Computed values

Compound & Space group & Case & Theory & Remark & V/N [Å³ per atom] \\
\hline
MgCdHgMnO4 & Cm & - & PET-OMat-S (machine-learned potential) & not the ground state & 15.3 \\
In4AlP4As & Imm2, orthorhombic & - & PET-OMAD-S (machine-learned potential) & - & 24.8 \\
1T-hafnium(IV) selenide & P-3m1, trigonal & - & DFT (LDA) & - & 23.3 \\
NdTeF & Cmme, orthorhombic & - & DFT-PBEsol & - & 21.4 \\
YSH & P-6m2, hexagonal & - & DFT-r2SCAN & - & 15.2 \\
LaEr2Ga & P4/mmm & - & MACE-MPA-0 (machine-learned potential) & - & 28.0 \\
Ge4S2SeTe & C2/m, monoclinic & - & PET-OMat-S (machine-learned potential) & - & 22.5 \\
Ge2SiC & P-4m2, tetragonal & under an applied pressure of 12 GPa & DFT-PBEsol & - & 14.9 \\